Compound, Symmetry, Case, Theory, Remark, Result
W2Mo2Si5Ge3, #107, -, DFT-PBEsol, -, longitudinal wave velocity of the polycrystalline aggregate 6.999 km/s; transverse elastic wave velocity in the polycrystal 4.420 km/s; elastic-constant Debye temperature T_D 602.3 K
bismuth oxysulphide (Bi2O2S), #58, uniaxial [001] strain of +0.5%, DFT-HSE06, -, distance from S to its farthest first-shell neighbor 3.909 Å
Zn4S3Se, P-4m2, at 16 GPa, BLYP+U, -, calculated E_g (direct) 2.922 eV
BaSrTe2, #166, uniaxial [11-20] strain of +1.5%, SG4, without LO-TO splitting, highest-frequency Γ mode without LO–TO splitting 133 cm^-1